DFT results

Q: What does DD-PBE0 on HSE06 geometries give for Ga on Zr's site next to a vacancy of O in monoclinic ZrO2 (P21/c) (charge +2, spin 1/2, on the O site with 3 Zr at a mean 2.09 Å, about C1 symmetry, nucleus: Zr with 6 O at 2.02 to 2.20 Å, 2.18 Å from the atom with the most spin) (remark: the isotropic part lacks core polarization)?
A: The anisotropic component (A∥ − A$_{iso}$)/2 of the ⁹¹Zr hyperfine tensor is 0.54 MHz.

Q: What does HSE06 hybrid DFT give for a lanthanum atom occupying a zirconium lattice site next to a tantalum atom occupying a hafnium lattice site in ordered Hf$_{0.5}$Zr$_{0.5}$O$_{2}$ (Pc) (polar orthorhombic phase, Hf and Zr in alternate (001) planes, charge +1, spin 1/2, about C1 symmetry, nucleus: Zr with 7 O at 2.02 to 2.27 Å, 2.12 Å from the atom with the most spin) (remark: a lower, rearranged state exists; the isotropic part lacks core polarization)?
A: The anisotropic component (A∥ − A$_{iso}$)/2 of the ⁹¹Zr hyperfine tensor is -0.85 MHz.